Computed values

Crystal & Space group & Theory & Result \\
\hline
Rh$_4$Hf & I4/m, tetragonal & r²SCAN & EFG tensor eigenvalue V$_{zz}$ for Hf 2.49 ×10²¹ V/m²; EFG asymmetry (Hf) 0.00; modulus of the hafnium nuclear quadrupole coupling e²Qq/h 203 MHz; highest NQR transition frequency for Hf 43.5 MHz; EFG tensor eigenvalue V$_{zz}$ for Rh 3.03 ×10²¹ V/m²; EFG asymmetry (Rh) 0.71 \\
Fe$_2$TiZr & P4/mmm, tetragonal & r²SCAN & EFG tensor eigenvalue V$_{zz}$ for Zr -2.36 ×10²¹ V/m²; EFG asymmetry (Zr) 0.00; modulus of the zirconium nuclear quadrupole coupling e²Qq/h 10.0 MHz; highest NQR transition frequency for Zr 3.01 MHz; EFG tensor eigenvalue V$_{zz}$ for Ti 0.25 ×10²¹ V/m²; EFG asymmetry (Ti) 0.00 \\
V$_3$Ta$_2$Ge & R$\bar{3}$m, rhombohedral & r²SCAN & EFG tensor eigenvalue V$_{zz}$ for Ta -10.4 ×10²¹ V/m²; EFG asymmetry (Ta) 0.00; modulus of the tantalum nuclear quadrupole coupling e²Qq/h 794 MHz; highest NQR transition frequency for Ta 170 MHz; EFG tensor eigenvalue V$_{zz}$ for V 2.56 ×10²¹ V/m²; EFG asymmetry (V) 0.32 \\
Al$_2$CoSe$_4$ & R$\bar{3}$m, rhombohedral & r²SCAN+rVV10 & EFG tensor eigenvalue V$_{zz}$ for Co 9.28 ×10²¹ V/m²; EFG asymmetry (Co) 0.43; modulus of the cobalt nuclear quadrupole coupling e²Qq/h 94.2 MHz; highest NQR transition frequency for Co 19.8 MHz; EFG tensor eigenvalue V$_{zz}$ for Al -2.30 ×10²¹ V/m²; EFG asymmetry (Al) 0.01 \\
Zn$_5$Ag$_2$Ir & I4/mmm, tetragonal & r²SCAN & EFG tensor eigenvalue V$_{zz}$ for Ag 4.30 ×10²¹ V/m²; EFG asymmetry (Ag) 0.00 \\
PbSrLi$_2$Sb$_2$ & P$\bar{3}$m1, trigonal & r²SCAN+rVV10 & EFG tensor eigenvalue V$_{zz}$ for Li 0.053 ×10²¹ V/m²; EFG asymmetry (Li) 0.00; modulus of the lithium nuclear quadrupole coupling e²Qq/h 0.052 MHz; highest NQR transition frequency for Li 0.026 MHz; EFG tensor eigenvalue V$_{zz}$ for Sr 0.21 ×10²¹ V/m²; EFG asymmetry (Sr) 0.00 \\
Al$_4$Ni$_2$Sc$_5$ & Pbam, orthorhombic & r²SCAN & EFG tensor eigenvalue V$_{zz}$ for Ni 5.80 ×10²¹ V/m²; EFG asymmetry (Ni) 0.39; modulus of the nickel nuclear quadrupole coupling e²Qq/h 22.7 MHz; highest NQR transition frequency for Ni 11.6 MHz \\
C$_{14}$H$_{14}$Cl$_2$HgN$_2$O & P$\bar{1}$, triclinic & r²SCAN+rVV10 & EFG tensor eigenvalue V$_{zz}$ for O 16.2 ×10²¹ V/m²; EFG asymmetry (O) 0.64; modulus of the oxygen nuclear quadrupole coupling e²Qq/h 10.0 MHz; highest NQR transition frequency for O 2.82 MHz \\
Y2ScRhGa3Sn2 & Amm2 & r²SCAN & EFG tensor eigenvalue V$_{zz}$ for Y 1.99 ×10²¹ V/m²; EFG asymmetry (Y) 0.45; EFG tensor eigenvalue V$_{zz}$ for Sc 0.76 ×10²¹ V/m²; EFG asymmetry (Sc) 0.19; modulus of the scandium nuclear quadrupole coupling e²Qq/h 4.07 MHz; highest NQR transition frequency for Sc 0.869 MHz \\
LaMgPd & P-62m & r²SCAN & EFG tensor eigenvalue V$_{zz}$ for La 1.97 ×10²¹ V/m²; EFG asymmetry (La) 0.60; modulus of the lanthanum nuclear quadrupole coupling e²Qq/h 9.81 MHz; highest NQR transition frequency for La 2.02 MHz; EFG tensor eigenvalue V$_{zz}$ for Mg 0.53 ×10²¹ V/m²; EFG asymmetry (Mg) 0.27 \\
Cu$_{16}$Mg$_6$Si$_7$ & Fm$\bar{3}$m, cubic & r²SCAN & EFG tensor eigenvalue V$_{zz}$ for Mg 1.09 ×10²¹ V/m²; EFG asymmetry (Mg) 0.00; modulus of the magnesium nuclear quadrupole coupling e²Qq/h 5.23 MHz; highest NQR transition frequency for Mg 1.57 MHz \\
Li$_2$MnCrP$_2$O$_8$ & P2$_1$/m, monoclinic & r²SCAN+U & EFG tensor eigenvalue V$_{zz}$ for Mn 3.89 ×10²¹ V/m²; EFG asymmetry (Mn) 0.47; modulus of the manganese nuclear quadrupole coupling e²Qq/h 31.0 MHz; highest NQR transition frequency for Mn 8.94 MHz; EFG tensor eigenvalue V$_{zz}$ for Cr 8.37 ×10²¹ V/m²; EFG asymmetry (Cr) 0.18 \\
intermetallic Ti₂CrRu & #123 & r²SCAN & EFG tensor eigenvalue V$_{zz}$ for Ti -0.30 ×10²¹ V/m²; EFG asymmetry (Ti) 0.00; modulus of the titanium nuclear quadrupole coupling e²Qq/h 1.82 MHz; highest NQR transition frequency for Ti 0.389 MHz; EFG tensor eigenvalue V$_{zz}$ for Cr 1.59 ×10²¹ V/m²; EFG asymmetry (Cr) 0.00 \\
LiGeSbTe$_3$ & P3m1, trigonal & r²SCAN+rVV10 & EFG tensor eigenvalue V$_{zz}$ for Li 0.00 ×10²¹ V/m²; EFG tensor eigenvalue V$_{zz}$ for Ge -0.30 ×10²¹ V/m²; EFG asymmetry (Ge) 0.00; modulus of the germanium nuclear quadrupole coupling e²Qq/h 1.44 MHz; highest NQR transition frequency for Ge 0.240 MHz; EFG tensor eigenvalue V$_{zz}$ for Sb 2.78 ×10²¹ V/m² \\
In$_2$AuY & P4/mmm, tetragonal & r²SCAN & EFG tensor eigenvalue V$_{zz}$ for Y 1.83 ×10²¹ V/m²; EFG asymmetry (Y) 0.00; EFG tensor eigenvalue V$_{zz}$ for In 11.9 ×10²¹ V/m²; EFG asymmetry (In) 0.58; modulus of the indium nuclear quadrupole coupling e²Qq/h 223 MHz; highest NQR transition frequency for In 36.1 MHz \\
RbHg3Br7 & C2/m & r²SCAN+rVV10 & EFG tensor eigenvalue V$_{zz}$ for Rb -5.65 ×10²¹ V/m²; EFG asymmetry (Rb) 0.17; modulus of the rubidium nuclear quadrupole coupling e²Qq/h 18.2 MHz; highest NQR transition frequency for Rb 9.16 MHz \\